First-principles data

Ni14SnTa [P4/mmm] by DFT-r2SCAN → Ni–Ni nearest-neighbor distance 2.44 angstrom, Ni–Sn nearest-neighbor distance 2.54 angstrom, Ta–Ni nearest-neighbor distance 2.54 angstrom
BaCl6PuTl [P-31c] by r²SCAN+rVV10 shifted to the HSE06 gap → RI at 589 nm (polarization ⊥ c) 1.72, c-axis refractive index at 589 nm 1.67